At the r²SCAN+SOC level, Zr substituting for Hf in Hf2V2C3 [C2/m] (1 in 10) shows a DOS within ~0.4 eV of EF of 0.393 states/eV per atom.

At the PET-OMAD-S (machine-learned potential) level, an Al dopant on a Zn site in calcium copper zinc germanide Ca₂Cu₄ZnGe₃ [P-4m2] (1 in every 4 substituted) shows a substitutional energy of -0.30 eV.

At the r2SCAN meta-GGA level, Ru substituting for Bi in SrBi2O6 [P-31m] (6.25% Ru) shows a cell spin magnetic moment of 3 μB and a highest spin magnetic moment among all atomic sites of 1.673 μB.

At the PBEsol+DMFT level, alpha-Ti₃C₂Si shows a largest lasting magnetic moment of any d shell in the paramagnetic regime of 0.051 μB and a largest equal-time local magnetic moment of any d shell of 1.545 μB.